Simulation summary

At the LDA+U level, BaVBr6 (R-3) shows a largest spin moment on one atom of 1.177 μB.